Simulation summary

| compound | space group | system | method | remark | result |
|---|---|---|---|---|---|
| ScNbS4 | No. 10 | 2D sheet, N = 3 layers | optB88-vdW | - | density of states within about 0.2 eV of the Fermi energy 0.120 states/eV per atom |
| (010)-oriented TaNb2CN2 surface | No. 71 | 8.8-Å-thick slab | DFT-PBE | - | density of states within about 0.2 eV of the Fermi energy 0.463 states/eV per atom |
| (110)-oriented body-centered cubic Mo surface | - | 13.4-Å-thick slab | DFT-PBE | - | density of states within about 0.2 eV of the Fermi energy 0.826 states/eV per atom |
| (11-20)-oriented AuNiPdSn surface | No. 156 | 6.0-Å-thick slab | DFT-r2SCAN | doubtful | density of states within about 0.2 eV of the Fermi energy 0.680 states/eV per atom |
| Ti2C | No. 166 | - | DFT-PBEsol | - | density of states within about 0.2 eV of the Fermi energy 0.629 states/eV per atom; mean Fermi velocity ⟨v_F⟩ 2.894 10⁵ m/s |
| (0001)-oriented hexagonal VSi2 surface | - | 6.4-Å-thick slab | PW91 | - | density of states within about 0.2 eV of the Fermi energy 0.812 states/eV per atom |
| (110)-oriented Ni2MnFe surface | No. 123 | 5.6-Å-thick slab | DFT (LDA) | - | density of states within about 0.2 eV of the Fermi energy 0.954 states/eV per atom; electron spin polarization in an energy window around E_F -45.95 %; max. atomic spin moment m_s 4.005 μ_B |
| TaMoC2 | No. 44 | - | vdW-DF2 | - | density of states within about 0.2 eV of the Fermi energy 0.590 states/eV per atom; mean Fermi velocity ⟨v_F⟩ 3.334 10⁵ m/s |
| (100)-oriented CaAgNiP2 surface | No. 119 | 8.1-Å-thick slab | DFT-PBEsol | - | density of states within about 0.2 eV of the Fermi energy 0.278 states/eV per atom |
| Ti3Sn2Sb2 | C2/m | - | DFT-PBEsol | - | density of states within about 0.2 eV of the Fermi energy 0.857 states/eV per atom |
| Hf3S2Se2Te2 | No. 12 | - | r2SCAN+D3(BJ) | - | density of states within about 0.2 eV of the Fermi energy 0.103 states/eV per atom |
| NiBNBi | No. 129 | 2D sheet, N = 2 layers | PBE+D3(BJ) | - | density of states within about 0.2 eV of the Fermi energy 0.234 states/eV per atom |